Calculations on the reaction WF6 → WF5* + F* at a full inhibitor layer of acetic acid (bound by AcOH + OH* → C2H3O2* + H2O; 3.4 per nm²) on OH-terminated amorphous SiO₂ (4.1 OH nm⁻²) (1.45 nm² cell) with r²SCAN+rVV10 (remark: one patch of a glass that a learned potential made; the slab has a lower form) yield a W–O distance of the forming or breaking bond in the activated complex of 1.89 Å, a F–Si distance of the forming or breaking bond in the activated complex of 1.61 Å, a W–F distance of the forming or breaking bond in the activated complex of 2.53 Å and an O–Si distance of the forming or breaking bond in the activated complex of 2.56 Å.
With r²SCAN+rVV10, we obtain for the reaction WF6 → WF5* + F* at a full inhibitor layer of aniline (bound by aniline + OH* → C6H6N* + H2O; 4.5 per nm²) on OH-terminated amorphous Al₂O₃ (7.2 OH nm⁻²) (1.11 nm² cell) (remark: one patch of a glass that a learned potential made; the slab has a lower form) a W–O distance of the forming or breaking bond in the activated complex of 1.99 Å, a F–Al distance of the forming or breaking bond in the activated complex of 1.88 Å and a W–F distance of the forming or breaking bond in the activated complex of 2.78 Å.